Sr2Pt4NiSi3 (space group P-4m2) / r2SCAN+SOC / electronic density of states near the Fermi level (within about 0.4 eV) 0.641 states/eV per atom
monoclinic Ir3Rh15Al16Ga2 (space group C2/m, No. 12), closely spaced impurity pair / r²SCAN / electronic density of states near the Fermi level (within about 0.4 eV) 0.331 states/eV per atom / E_int of the pair (< 0 for attraction) 0.000 eV
tetragonal V2Pt3 (space group I4/mmm, No. 139), Pd replacing Pt (next to 8 Pt and 4 V), 1-in-15 replacement / PBEsol / electronic density of states near the Fermi level (within about 0.4 eV) 0.811 states/eV per atom
full-Heusler TiPd2Sn, Pt replacing Pd, 1-in-16 replacement / TM / electronic density of states near the Fermi level (within about 0.4 eV) 0.634 states/eV per atom
rhombohedral Ti2V3Fe (space group R-3m, No. 166), neutral Ti monovacancy, 24-atom supercell / optB88-vdW / electronic density of states near the Fermi level (within about 0.4 eV) 1.236 states/eV per atom
rhombohedral MgIrZn2O6 (space group R3, No. 146), neutral H at an interstitial site, 40-atom supercell / PBEsol / electronic density of states near the Fermi level (within about 0.4 eV) 0.524 states/eV per atom
tetragonal dichromium boride / PBEsol / electronic density of states near the Fermi level (within about 0.4 eV) 0.819 states/eV per atom
hexagonal Nb3NiS6 (space group P6_322, No. 182) / r2SCAN+rVV10 / electronic density of states near the Fermi level (within about 0.4 eV) 0.404 states/eV per atom / electron spin polarization in an energy window around EF 12.55 % / highest spin moment of any atom 1.166 μB
tetragonal nickel gallium oxide (space group I4_1/amd, No. 141), Pb replacing Ga, 1-in-8 replacement / BEEF-vdW / electronic density of states near the Fermi level (within about 0.4 eV) 0.289 states/eV per atom / electron spin polarization in an energy window around EF -93.13 % / total spin magnetic moment of the cell 7.04 μB / highest spin moment of any atom 1.511 μB
monoclinic Pd3Au7 (space group C2/m, No. 12) / r²SCAN / electronic density of states near the Fermi level (within about 0.4 eV) 0.339 states/eV per atom
tetragonal Cr2FeGaN (space group P4/mmm, No. 123), neutral Fe on the Cr site, 30-atom supercell / r2SCAN+rVV10 / electronic density of states near the Fermi level (within about 0.4 eV) 0.689 states/eV per atom / electron spin polarization in an energy window around EF 0.47 % / total spin magnetic moment of the cell 43.57 μB / highest spin moment of any atom 2.510 μB
tetragonal Y4ScS5 (space group I4/mmm, No. 139), neutral S monovacancy (next to 1 Sc and 5 Y), 50-atom supercell / r²SCAN / electronic density of states near the Fermi level (within about 0.4 eV) 0.464 states/eV per atom
triclinic Ga7Al3 (space group P-1, No. 2), Li replacing Ga (site 4 of 4), 1-in-28 replacement / r²SCAN (remark: doubtful: the cells may differ in a second way, such as a distortion that only some of them made, so their differences needn't come from the stated change) / electronic density of states near the Fermi level (within about 0.4 eV) 0.338 states/eV per atom
orthorhombic TiNb5Mo6 (space group Immm, No. 71) / r²SCAN / electronic density of states near the Fermi level (within about 0.4 eV) 0.861 states/eV per atom
monoclinic Sc3IrRhCu (space group C2/m, No. 12) / PBEsol / electronic density of states near the Fermi level (within about 0.4 eV) 0.560 states/eV per atom / mixing energy relative to Sc3Ir2Cu and Sc3Rh2Cu in the Cmmm structure -3.898 meV/atom
tetragonal Mo2RhCo (space group P4/mmm, No. 123) / vdW-DF3-opt2 / electronic density of states near the Fermi level (within about 0.4 eV) 0.750 states/eV per atom